Simulation summary

At the HSE06-D3(BJ)//r2SCAN+rVV10 level, the etch step (*Si)2(*SiI)SiI + I2(g) → (*Si)2SiI2 + *SiI2 (I2 breaking the Si-Si dimer bond) on (2×1)-reconstructed Si(100) carrying one I on every dimer atom (1.18 nm² slab cell) (remark: r2SCAN+rVV10 missed its lab check on barriers; a ligand bridges two atoms, which the equation doesn't show; a lower path may exist; includes the strain of a crowded layer; other bonds change too) shows a reverse activation energy of 0.76 eV.
At the HSE06-D3(BJ)//r2SCAN+rVV10 with a ωB97M-V cluster correction level, the etch step (*O)3SiH + HF(g) + NH3(g) → (*O)3SiF + H2(g) + NH3(g) (HF replacing H, with NH3 as the proton's relay) on α-cristobalite SiO2(101) with 4.9 Si-H per nm² (A_cell = 1.63 nm²) (remark: r2SCAN+rVV10 missed its lab check on barriers; a higher saddle may lie on the way; the saddle covers only a later part of the step; the saddle covers only part of the step) shows a reverse barrier height measured from the adsorbed product state of 1.60 eV.
According to rev-vdW-DF2//r2SCAN+rVV10, the etch step (*Si)GeH3 + *Si-H → *Si + *Si + GeH4(g) (GeH4 leaving, with a neighbour's H; once the site has reacted with 2 H2) on H/Si₀.₅Ge₀.₅(100)-(2×1) at a coverage of one H on each dimer atom (reacting Ge initially has nearest neighbors H at 1.53, 1.53 and 1.54 Å and Si at 2.39 Å and loses its bond to the one at 2.39 Å, 1.22 nm² cell) (remark: r2SCAN+rVV10 missed its lab check on barriers; may include the relief of strain in an etched pit; one random arrangement of the alloy) has a reverse barrier height measured from the adsorbed product state of 0.66 eV.